Simulation summary

NiAs-type nickel bismuthide (P6_3/mmc, hexagonal) by r2SCAN meta-GGA -> width of the energy window where the principal components of Re ε differ in sign 0.00 eV, CIE 1976 a,b chroma 5, L* 78.4, CIELAB red–green component 5, b* value -1, minimum ħω_p over polarizations 5.87 eV
hexagonal ZrNi3Ga2 (P6_3/mmc, hexagonal) by r2SCAN meta-GGA -> width of the energy window where the principal components of Re ε differ in sign 0.00 eV, CIE 1976 a,b chroma 3, L* 75.3, CIELAB red–green component 1, b* value 2, minimum ħω_p over polarizations 2.12 eV
hexagonal Hf4AlC2 (P6_3/mmc, hexagonal) by r2SCAN meta-GGA -> width of the energy window where the principal components of Re ε differ in sign 0.00 eV, CIE 1976 a,b chroma 8, L* 69, CIELAB red–green component 8, b* value 3, minimum ħω_p over polarizations 1.91 eV
antiperovskite La3AlN (Pm-3m, cubic) by r2SCAN meta-GGA -> width of the energy window where the principal components of Re ε differ in sign 0.00 eV, CIE 1976 a,b chroma 7, L* 78, CIELAB red–green component 7, b* value 2, minimum ħω_p over polarizations 3.29 eV